Computed values

The Na interstitial (Na_{i}) in corundum (alumina) (most stable configuration on the diffusion path) was studied in GGA-PBEsol (remark: not checked against measurements), where its lowest principal value of the elastic dipole tensor for q = +1, EF = E_VBM (positive = expansive) equals 8.2 eV, its intermediate principal double-force moment of the defect (elastic dipole, positive = expansive), charge +1, Fermi level at the top of the valence band equals 8.2 eV and its highest elastic dipole principal value for the defect with charge +1, Fermi level at the top of the valence band (expansion positive) equals 28.1 eV.
Within GGA-PBEsol, the Sn interstitial (Sn_{i}) in 4H-silicon carbide (P63mc) (most stable configuration on the diffusion path) (remark: a rival form or path lies close; not checked against measurements) is found to have a lowest principal value of the elastic dipole tensor for q = +2, EF = E_VBM (positive = expansive) of 25.3 eV, an intermediate principal double-force moment of the defect (elastic dipole, positive = expansive), charge +2, Fermi level at the top of the valence band of 29.9 eV and a highest elastic dipole principal value for the defect with charge +2, Fermi level at the top of the valence band (expansion positive) of 31.5 eV.
Within HSE, a Ga interstitial (Ga_{i}) in InGaZnO4 (IGZO) (P2/m) (cation-ordered phase, lowest-total-energy configuration at each defect charge) (remark: the same atoms are lower as another defect; not checked against measurements) is found to have a lowest principal value of the elastic dipole tensor for q = +3, EF = E_VBM (positive = expansive) of 7.3 eV, an intermediate principal double-force moment of the defect (elastic dipole, positive = expansive), charge +3, Fermi level at the top of the valence band of 14.9 eV and a highest elastic dipole principal value for the defect with charge +3, Fermi level at the top of the valence band (expansion positive) of 38.8 eV.
Rh substituting for Zr (RhZr) in baddeleyite (zirconia) (energetically preferred configuration in each charge state) was studied in DD-r2SCAN (remark: not checked against measurements), where its lowest principal value of the elastic dipole tensor for q = -1, EF = E_VBM (positive = expansive) equals -8.7 eV, its intermediate principal double-force moment of the defect (elastic dipole, positive = expansive), charge -1, Fermi level at the top of the valence band equals -0.5 eV and its highest elastic dipole principal value for the defect with charge -1, Fermi level at the top of the valence band (expansion positive) equals 4.8 eV.
Ta substituting for Si (TaSi) in beta-silicon nitride (energetically preferred configuration in each charge state) was studied in r²SCAN (remark: the spin is unsure; not checked against measurements), where its lowest principal value of the elastic dipole tensor for q = -1, EF = E_VBM (positive = expansive) equals 10.0 eV, its intermediate principal double-force moment of the defect (elastic dipole, positive = expansive), charge -1, Fermi level at the top of the valence band equals 23.2 eV and its highest elastic dipole principal value for the defect with charge -1, Fermi level at the top of the valence band (expansion positive) equals 23.2 eV.
O on N's site next to O on N's site in BN (F-43m) (in its lowest form at each charge) was studied in r²SCAN (remark: not checked against measurements), where its lowest eigenvalue of the elastic dipole tensor in charge state 0 (positive for lattice expansion) equals -12.0 eV, its intermediate eigenvalue of the elastic dipole tensor in charge state 0 (positive for lattice expansion) equals 2.4 eV and its largest principal value of the elastic dipole tensor in charge state 0 (positive for lattice expansion) equals 40.2 eV.
Within DD-r2SCAN, interstitial Au in diamond cubic Si (Fd-3m) (in its lowest form at each charge) is found to have a lowest principal value of the elastic dipole tensor for q = +1, EF = E_VBM (positive = expansive) of 9.2 eV, an intermediate principal double-force moment of the defect (elastic dipole, positive = expansive), charge +1, Fermi level at the top of the valence band of 12.5 eV and a highest elastic dipole principal value for the defect with charge +1, Fermi level at the top of the valence band (expansion positive) of 12.5 eV.
A pair made of a substitutional Sn impurity and a monovacancy (SnW–VW) in W (tungsten) (most stable configuration on the diffusion path) was studied in RPBE (remark: the same calculation in PBEsol missed its lab check), where its lowest principal elastic dipole moment (positive sign: defect expands the lattice) equals -8.2 eV, its intermediate eigenvalue of the elastic dipole tensor (positive for lattice expansion) equals -0.7 eV and its maximum eigenvalue of the elastic dipole tensor Pij (positive = expansive) equals -0.7 eV.
Within HSEsol, a pair made of Mg substituting for Al and O substituting for N (MgAl–ON) in AlN (aluminum nitride) (energetically preferred configuration in each charge state) (remark: not checked against measurements) is found to have a lowest eigenvalue of the elastic dipole tensor in charge state 0 (positive for lattice expansion) of 2.6 eV, an intermediate eigenvalue of the elastic dipole tensor in charge state 0 (positive for lattice expansion) of 4.4 eV and a largest principal value of the elastic dipole tensor in charge state 0 (positive for lattice expansion) of 5.3 eV.
Within DD-r2SCAN, a pair made of F substituting for O and an O vacancy (FO–VO) in cubic scandium oxide (energetically preferred configuration in each charge state) (remark: the supercell may bias an open shell's anisotropy; not checked against measurements) is found to have a lowest eigenvalue of the elastic dipole tensor in charge state 0 (positive for lattice expansion) of 0.5 eV, an intermediate eigenvalue of the elastic dipole tensor in charge state 0 (positive for lattice expansion) of 2.9 eV and a largest principal value of the elastic dipole tensor in charge state 0 (positive for lattice expansion) of 5.4 eV.
Within HSE, a pair made of F substituting for O and the H interstitial (F_{O}–H_{i}) in cubic yttrium oxide (Ia-3) (energetically preferred configuration in each charge state) (remark: not checked against measurements) is found to have a lowest eigenvalue of the elastic dipole tensor in charge state 0 (positive for lattice expansion) of 2.8 eV, an intermediate eigenvalue of the elastic dipole tensor in charge state 0 (positive for lattice expansion) of 3.5 eV and a largest principal value of the elastic dipole tensor in charge state 0 (positive for lattice expansion) of 4.9 eV.
Within HSE, Bi substituting for La (BiLa) in A-lanthanum oxide (energetically preferred configuration in each charge state) (remark: not checked against measurements) is found to have a lowest principal value of the elastic dipole tensor for q = +2, EF = E_VBM (positive = expansive) of -1.3 eV, an intermediate principal double-force moment of the defect (elastic dipole, positive = expansive), charge +2, Fermi level at the top of the valence band of -1.2 eV and a highest elastic dipole principal value for the defect with charge +2, Fermi level at the top of the valence band (expansion positive) of 6.7 eV.
Within DD-r2SCAN, Ta on Si's site in zinc-blende SiGe (F-43m) (an ordered alloy, in its lowest form at each charge) (remark: not checked against measurements) is found to have a lowest principal value of the elastic dipole tensor for q = +1, EF = E_VBM (positive = expansive) of -11.3 eV, an intermediate principal double-force moment of the defect (elastic dipole, positive = expansive), charge +1, Fermi level at the top of the valence band of 0.0 eV and a highest elastic dipole principal value for the defect with charge +1, Fermi level at the top of the valence band (expansion positive) of 7.7 eV.
A pair made of As substituting for Si and an O interstitial (As_{Si}–O_{i}) in quartz (silica) (P3221) (energetically preferred configuration in each charge state) was studied in r²SCAN (remark: not checked against measurements), where its lowest principal value of the elastic dipole tensor for q = +1, EF = E_VBM (positive = expansive) equals -2.2 eV, its intermediate principal double-force moment of the defect (elastic dipole, positive = expansive), charge +1, Fermi level at the top of the valence band equals -0.1 eV and its highest elastic dipole principal value for the defect with charge +1, Fermi level at the top of the valence band (expansion positive) equals 11.8 eV.
Within HSE, a Hf vacancy (VHf) in baddeleyite-type hafnium oxide (energetically preferred configuration in each charge state) (remark: a doubtful state; not checked against measurements) is found to have a lowest principal value of the elastic dipole tensor for q = -4, EF = E_VBM (positive = expansive) of 3.4 eV, an intermediate principal double-force moment of the defect (elastic dipole, positive = expansive), charge -4, Fermi level at the top of the valence band of 9.4 eV and a highest elastic dipole principal value for the defect with charge -4, Fermi level at the top of the valence band (expansion positive) of 23.5 eV.
Within DD-r2SCAN, a vacancy of As next to a vacancy of In in CuAu-I ordered InGaAs2 (P-4m2) (an ordered alloy, in its lowest form at each charge) (remark: not checked against measurements) is found to have a lowest principal value of the elastic dipole tensor for q = +1, EF = E_VBM (positive = expansive) of -3.0 eV, an intermediate principal double-force moment of the defect (elastic dipole, positive = expansive), charge +1, Fermi level at the top of the valence band of -2.7 eV and a highest elastic dipole principal value for the defect with charge +1, Fermi level at the top of the valence band (expansion positive) of -0.4 eV.
The O interstitial (O_{i}) in cubic zinc sulfide (most stable configuration on the diffusion path) was studied in HSE (remark: not checked against measurements), where its lowest eigenvalue of the elastic dipole tensor in charge state 0 (positive for lattice expansion) equals 2.9 eV, its intermediate eigenvalue of the elastic dipole tensor in charge state 0 (positive for lattice expansion) equals 3.1 eV and its largest principal value of the elastic dipole tensor in charge state 0 (positive for lattice expansion) equals 10.9 eV.
Within r²SCAN, the Na interstitial (Na_{i}) in sinoite (disilicon dinitride oxide) (most stable configuration on the diffusion path) (remark: not checked against measurements) is found to have a lowest principal value of the elastic dipole tensor for q = +1, EF = E_VBM (positive = expansive) of -1.5 eV, an intermediate principal double-force moment of the defect (elastic dipole, positive = expansive), charge +1, Fermi level at the top of the valence band of -1.3 eV and a highest elastic dipole principal value for the defect with charge +1, Fermi level at the top of the valence band (expansion positive) of 1.6 eV.
Within r²SCAN, P on Al's site in θ-CuAl2 (I4/mcm) (remark: not checked against measurements) is found to have a lowest principal elastic dipole moment (positive sign: defect expands the lattice) of -3.3 eV, an intermediate eigenvalue of the elastic dipole tensor (positive for lattice expansion) of -1.9 eV and a maximum eigenvalue of the elastic dipole tensor Pij (positive = expansive) of 2.3 eV.
Within DD-r2SCAN, Mn substituting for Sn (MnSn) in rutile tin dioxide (P42/mnm) (energetically preferred configuration in each charge state) (remark: the supercell may bias an open shell's anisotropy; not checked against measurements) is found to have a lowest principal value of the elastic dipole tensor for q = -1, EF = E_VBM (positive = expansive) of -7.5 eV, an intermediate principal double-force moment of the defect (elastic dipole, positive = expansive), charge -1, Fermi level at the top of the valence band of -3.9 eV and a highest elastic dipole principal value for the defect with charge -1, Fermi level at the top of the valence band (expansion positive) of -0.1 eV.
A pair made of F substituting for O and Mg substituting for In (FO–MgIn) in bixbyite indium oxide (Ia-3) (energetically preferred configuration in each charge state) was studied in HSE (remark: not checked against measurements), where its lowest eigenvalue of the elastic dipole tensor in charge state 0 (positive for lattice expansion) equals -4.3 eV, its intermediate eigenvalue of the elastic dipole tensor in charge state 0 (positive for lattice expansion) equals -3.2 eV and its largest principal value of the elastic dipole tensor in charge state 0 (positive for lattice expansion) equals -2.6 eV.
Within GGA-PBEsol, the As interstitial (As_{i}) in fluorite calcium fluoride (most stable configuration on the diffusion path) (remark: a rival form or path lies close; not checked against measurements) is found to have a lowest principal value of the elastic dipole tensor for q = -1, EF = E_VBM (positive = expansive) of 14.3 eV, an intermediate principal double-force moment of the defect (elastic dipole, positive = expansive), charge -1, Fermi level at the top of the valence band of 15.6 eV and a highest elastic dipole principal value for the defect with charge -1, Fermi level at the top of the valence band (expansion positive) of 30.3 eV.
Within r²SCAN, Ru substituting for Mo (RuMo) in α-molybdenum disilicide (I4/mmm) (remark: not checked against measurements) is found to have a lowest principal elastic dipole moment (positive sign: defect expands the lattice) of -6.5 eV, an intermediate eigenvalue of the elastic dipole tensor (positive for lattice expansion) of -1.2 eV and a maximum eigenvalue of the elastic dipole tensor Pij (positive = expansive) of -1.2 eV.
Cu substituting for Hf (CuHf) in HfSiO4 (hafnium silicate) (I41/amd) (energetically preferred configuration in each charge state) was studied in r²SCAN (remark: the supercell may bias an open shell's anisotropy; not checked against measurements), where its lowest principal value of the elastic dipole tensor for q = -2, EF = E_VBM (positive = expansive) equals -2.8 eV, its intermediate principal double-force moment of the defect (elastic dipole, positive = expansive), charge -2, Fermi level at the top of the valence band equals 0.1 eV and its highest elastic dipole principal value for the defect with charge -2, Fermi level at the top of the valence band (expansion positive) equals 10.1 eV.